Computed values

| compound | symmetry | case | theory | remark | result |
|---|---|---|---|---|---|
| sandwich of non-crystalline SiO2 between tungsten (110) slabs enriched in oxygen by 1.8 atoms per nm² | - | O atom (bonded to 1 Si at 1.64 Å and 2 W at 2.07 to 2.20 Å; 2.5 Å from the defect's centre; 1.6 Å into the amorphous SiO2 from the electrode's outer plane) at a W vacancy (in the electrode's outer plane) in a stack | r2SCAN ΔSCF | atoms' shifts narrowly missed their lab check; one small model of the interface; the stack has a lower, rebuilt form | O 1s CLS vs. the same atom with the defect absent -0.42 eV |
| wurtzite BeO | P63mc | P on Be's site, charge +1, no free-carrier scattering, 1e20 defects/cm³, averaged over directions | PBEsol (partly with r2SCAN force constants) + T-matrix and Boltzmann transport | the same calculation in r2SCAN missed its lab check on dopants that give free carriers; from a small supercell, whose images affect the defect strongly; rough, as an atom is too loosely held to be harmonic | κL (300 K, defect mass perturbation only) 232 W/(m K) |
| amorphous In-Ga-O with In:Ga = 1:1 | - | In atom (neighbours O at 2.08, 2.16, 2.17, 2.17, 2.32 and 2.32 Å; nearest metal Ga at 3.02 Å; 3.78 Å from the defect) at interstitial H (charge +1; as a hydroxyl; nearest metals In at 2.4 Å, Ga at 2.4 Å, Ga at 2.5 Å, In at 2.6 Å and In at 3.8 Å) | r2SCAN ΔSCF | not checked against measurements; a learned potential made the glass; without the cell's charged background, about 0.2 eV higher per unit of positive charge | ΔBE(In 3d) relative to the In mean in the defect-free film 0.17 eV |
| 5-layer MoSe2 in the AbA CaC AbA BcB CaC stacking sequence | - | anion positions in capital letters, lowest atomic plane first | rev-vdW-DF2 | not checked against measurements | atom-averaged electrostatic potential of layer 2 minus that of layer 1 (counting from the bottom) 61.2 mV; atom-averaged electrostatic potential of layer 3 minus that of layer 2 (counting from the bottom) -52.5 mV; atom-averaged electrostatic potential of layer 4 minus that of layer 3 (counting from the bottom) -54.7 mV; atom-averaged electrostatic potential of layer 5 minus that of layer 4 (counting from the bottom) -63.3 mV |
| amorphous In-Ga-Zn oxide (In:Ga:Zn = 2:1:2) | - | metal with a share of the trapped electrons at an O vacancy holding one H (charge -1; with two electrons trapped on metals) | HSE06 on r2SCAN geometries | such values missed their lab check, which had only other elements; a learned potential made the glass; most sites may ionize in a larger cell; some sites aren't minima in HSE06; some sites include a lasting rearrangement of the glass; most sites are probably less stable than at charge +1 | mean absolute ¹¹⁵In NQCC (C_Q) for 28 sites occupied by In 276 MHz; min. absolute ¹¹⁵In QCC (C_Q, 28 In sites) 93 MHz; ¹¹⁵In quadrupole coupling e²qQ/h (C_Q), largest magnitude among 28 sites occupied by In 476 MHz; standard deviation (1σ) of the magnitude of the ¹¹⁵In quadrupolar coupling constant C_Q over 28 In sites 91 MHz; ¹¹⁵In C_Q magnitude (mean of the 6 sites with 3 O neighbors) 334 MHz; ¹¹⁵In C_Q magnitude (mean of the 13 sites with 4 O neighbors) 264 MHz |
| beta-Ga2O3 | C2/m | Hf_Ga–V_Ga pair, global-minimum configuration found for each charge state | DFT-HSE06 | not checked against measurements | relaxation volume of the defect with charge -2, electron chemical potential at the VBM 9.3 Å3; relaxation volume for q = -2, EF at the CBM -5.5 Å3; formation energy shift per percent of tensile biaxial (001) strain, q = -2, at EF = EV -57 meV/%; first derivative of the defect formation energy with respect to tensile strain, [100] uniaxial stress, q = -2, Fermi level pinned at the top of the valence band -87 meV/% |
| corundum (Al2O3) | - | Rh_i center, global-minimum configuration found for each charge state | DFT-HSE06 | the supercell may bias an open shell's anisotropy; not checked against measurements | algebraically smallest eigenvalue of Pij, the elastic dipole tensor, in the +1 charge state with EF at the valence-band edge (positive if the crystal expands) 22.0 eV; middle eigenvalue of the elastic dipole tensor, charge state +1, EF at the valence band maximum (positive for lattice expansion) 22.0 eV; maximum principal elastic dipole, charge +1, EF − E_VBM = 0 (positive for expansion) 36.1 eV |
| rutile GeO2 | P42/mnm | vacancy of Ge, net spin 2 μB at charge -2 and 1 μB at charge -3 | DD-r2SCAN | - | (2-/3-) thermodynamic transition level above the valence band edge 2.53 eV; (2-/3-) thermodynamic transition level below the conduction band edge 2.47 eV |